At the r²SCAN level, KNiS2 in I-42d, No. 122 shows a net magnetic moment μ of 0.00 μB per atom.
According to r2SCAN+U+rVV10, Mn2(SeO3)(SeO4) in R3 has a net magnetic moment μ of 0.00 μB per atom.
According to r2SCAN+rVV10, BaMgZr2Se6 in P-31m, No. 162 has a net magnetic moment μ of 0.00 μB per atom.
According to PBE, Nb2FePdSn2 in I-42d has a net magnetic moment μ of 0.00 μB per atom.
At the r²SCAN level, Ba2PdO2Cl2 in I4/mmm, No. 139 shows a net magnetic moment μ of 0.00 μB per atom.
According to r2SCAN+rVV10, Te6ICl2 in Cm, No. 8 has a net magnetic moment μ of 0.00 μB per atom.
According to r²SCAN, Li2SiAs2 in P212121 has a net magnetic moment μ of 0.00 μB per atom.
At the PBEsol level, Ca5Pd3Sb2 in R-3m, No. 166 shows a net magnetic moment μ of 0.00 μB per atom.
According to r2SCAN+U, Fe2BTe4O12 in I212121 has a net magnetic moment μ of 0.00 μB per atom.
At the r2SCAN+rVV10 level, NbNiTe2 in Pmna, No. 53 shows a net magnetic moment μ of 0.00 μB per atom.
At the r2SCAN+rVV10 level, NaGeBr3 in Cmcm, No. 63 shows a net magnetic moment μ of 0.00 μB per atom.
According to r2SCAN+rVV10, RbTlBr3 in P-1 has a net magnetic moment μ of 0.00 μB per atom.
According to PBE, BaSm2CoO5 in Immm (remark: 4f moments left out) has a net magnetic moment μ of 0.00 μB per atom.
At the r²SCAN level, LaIrSbH2 in P63/mmc, No. 194 shows a net magnetic moment μ of 0.00 μB per atom.
According to r2SCAN+rVV10, RbTe in Pbam, No. 55 has a net magnetic moment μ of 0.00 μB per atom.
At the r²SCAN level, SrMgTiO4 in Aem2 shows a net magnetic moment μ of 0.00 μB per atom.
According to r²SCAN, Li3B2O4F in Amm2 has a net magnetic moment μ of 0.00 μB per atom.
At the r²SCAN level, HfIr in P21/m, No. 11 shows a net magnetic moment μ of 0.00 μB per atom.
According to r²SCAN, BaSrSiO4 in Pnma, No. 62 has a net magnetic moment μ of 0.00 μB per atom.
At the r²SCAN level, NaCrTiO4 in P21/m, No. 11 shows a net magnetic moment μ of 0.00 μB per atom.
According to PBE, lithium hexaboride in Cmmm, No. 65 has a net magnetic moment μ of 0.00 μB per atom.
According to PBE, CaLa2Ru2 in P-6m2, No. 187 has a net magnetic moment μ of 0.16 μB per atom.
According to r²SCAN, Rb2CuBr6 in C2/c, No. 15 has a net magnetic moment μ of 0.00 μB per atom.
According to PBE, Mn2CoNi in P4/mmm, No. 123 has a net magnetic moment μ of 2.21 μB per atom.